First-principles data

Within r2SCAN, for the best-conducting or the mean polarisation, BaNb3O7 (I-4m2) is found to have an energy of the lowest plasmon for the best-conducting or the mean polarisation of 2.37 eV.
Within r2SCAN, for the best-conducting or the mean polarisation, Li5Pt2P2 (No. 166) (wavelength: 633, thickness: 10) is found to have an energy of the lowest plasmon for the best-conducting or the mean polarisation of 18.19 eV.
Lu2C2IBr (No. 8) was studied in r2SCAN+rVV10, for the best-conducting or the mean polarisation, where its energy of the lowest plasmon for the best-conducting or the mean polarisation equals 2.42 eV.
Within r2SCAN, for the best-conducting or the mean polarisation, BaPbSn2 (P4/mmm) is found to have an energy of the lowest plasmon for the best-conducting or the mean polarisation of 12.03 eV.
Within r2SCAN, for the best-conducting or the mean polarisation, Sr3Ni6Zn2Ge (No. 164) (remark: above a zero of ε1 at 5.90 eV that is too damped to count) is found to have an energy of the lowest plasmon for the best-conducting or the mean polarisation of 11.67 eV.
Within r2SCAN, for the best-conducting or the mean polarisation, ZnC2 (P-3m1) (wavelength: 633, thickness: 10) is found to have an energy of the lowest plasmon for the best-conducting or the mean polarisation of 8.31 eV.
Within r2SCAN+rVV10, for the best-conducting or the mean polarisation, Ta2SiTe2 (R3m) (remark: above a zero of ε1 at 0.50 eV that is too damped to count) is found to have an energy of the lowest plasmon for the best-conducting or the mean polarisation of 19.52 eV.
Within PBEsol, for the best-conducting or the mean polarisation, Na7CdBC57 (No. 1) (wavelength: 633, thickness: 10) is found to have an energy of the lowest plasmon for the best-conducting or the mean polarisation of 2.03 eV.
Mg2Cu3Si (P63/mmc) was studied in r2SCAN, for the best-conducting or the mean polarisation (remark: above a zero of ε1 at 1.25 eV that is too damped to count), where its energy of the lowest plasmon for the best-conducting or the mean polarisation equals 16.07 eV.
Within r2SCAN, for the best-conducting or the mean polarisation, FeCuAl3 (P3m1) (remark: above a zero of ε1 at 1.70 eV that is too damped to count) is found to have an energy of the lowest plasmon for the best-conducting or the mean polarisation of 17.11 eV.
SrMg2Al2 (No. 139) (wavelength: 300, thickness: 10) was studied in PBEsol, for the best-conducting or the mean polarisation, where its energy of the lowest plasmon for the best-conducting or the mean polarisation equals 10.92 eV.
BaPt2P2 (No. 123) was studied in r2SCAN+rVV10, for the best-conducting or the mean polarisation (remark: above a zero of ε1 at 1.89 eV that is too damped to count), where its energy of the lowest plasmon for the best-conducting or the mean polarisation equals 13.10 eV.
Within r2SCAN, for the best-conducting or the mean polarisation, BaBiI (P4/nmm) is found to have an energy of the lowest plasmon for the best-conducting or the mean polarisation of 2.33 eV.
Within PBEsol, for the best-conducting or the mean polarisation, ReSn2P2 (No. 187) (wavelength: 633, thickness: 10) is found to have an energy of the lowest plasmon for the best-conducting or the mean polarisation of 18.19 eV.
Within PBEsol, for the best-conducting or the mean polarisation, rutile ruthenium(IV) oxide (wavelength: 633, thickness: 200) is found to have an energy of the lowest plasmon for the best-conducting or the mean polarisation of 2.19 eV.
LiTiNi2 (No. 225) was studied in r2SCAN, for the best-conducting or the mean polarisation (remark: above a zero of ε1 at 1.50 eV that is too damped to count), where its energy of the lowest plasmon for the best-conducting or the mean polarisation equals 9.66 eV.
Within r2SCAN+rVV10, for the best-conducting or the mean polarisation, Cu3Te2Se (No. 63) is found to have an energy of the lowest plasmon for the best-conducting or the mean polarisation of 2.41 eV.
KNaBi2 (No. 123) was studied in r2SCAN+rVV10, for the best-conducting or the mean polarisation, where its energy of the lowest plasmon for the best-conducting or the mean polarisation equals 3.67 eV.
Within r2SCAN+rVV10, for the best-conducting or the mean polarisation, BaZnSb8 (No. 129) is found to have an energy of the lowest plasmon for the best-conducting or the mean polarisation of 13.97 eV.
Pt3CuAl8 (No. 139) (wavelength: 532, thickness: 10) was studied in r2SCAN, for the best-conducting or the mean polarisation, where its energy of the lowest plasmon for the best-conducting or the mean polarisation equals 2.95 eV.
MoI4F2 (No. 139) was studied in r2SCAN, for the best-conducting or the mean polarisation, where its energy of the lowest plasmon for the best-conducting or the mean polarisation equals 4.90 eV.
Sr7Ti9P4O16 (P4/mmm) (wavelength: 555, thickness: 200) was studied in r2SCAN, for the best-conducting or the mean polarisation (remark: above a zero of ε1 at 1.14 eV that is too damped to count), where its energy of the lowest plasmon for the best-conducting or the mean polarisation equals 13.74 eV.
Within r2SCAN+rVV10, for the best-conducting or the mean polarisation, ThGeS (No. 139) (wavelength: 633, thickness: 10) is found to have an energy of the lowest plasmon for the best-conducting or the mean polarisation of 17.55 eV.
Within r2SCAN, for the best-conducting or the mean polarisation, L12 ZrPt3 (No. 221) (remark: above a zero of ε1 at 0.39 eV that is too damped to count) is found to have an energy of the lowest plasmon for the best-conducting or the mean polarisation of 12.85 eV.
niobium triselenide (No. 71) was studied in r2SCAN+rVV10, for the best-conducting or the mean polarisation, where its energy of the lowest plasmon for the best-conducting or the mean polarisation equals 20.13 eV.
BaCu2P2 (I4/mmm) was studied in r2SCAN+rVV10, for the best-conducting or the mean polarisation, where its energy of the lowest plasmon for the best-conducting or the mean polarisation equals 1.73 eV.
YPtSi (No. 62) was studied in r2SCAN, for the best-conducting or the mean polarisation, where its energy of the lowest plasmon for the best-conducting or the mean polarisation equals 16.38 eV.
BiSb (I4mm) was studied in r2SCAN, for the best-conducting or the mean polarisation, where its energy of the lowest plasmon for the best-conducting or the mean polarisation equals 5.70 eV.
Within PBEsol, for the best-conducting or the mean polarisation, Li2In3 (No. 123) (wavelength: 532, thickness: 10) is found to have an energy of the lowest plasmon for the best-conducting or the mean polarisation of 11.13 eV.
ThSbTe (Immm) (wavelength: 1064, thickness: 10) was studied in PBE, for the best-conducting or the mean polarisation, where its energy of the lowest plasmon for the best-conducting or the mean polarisation equals 1.48 eV.
Within r2SCAN+rVV10, for the best-conducting or the mean polarisation, beta-LiPb (Pm-3m) is found to have an energy of the lowest plasmon for the best-conducting or the mean polarisation of 12.82 eV.
Ba2Au (No. 62) was studied in r2SCAN, for the best-conducting or the mean polarisation, where its energy of the lowest plasmon for the best-conducting or the mean polarisation equals 8.54 eV.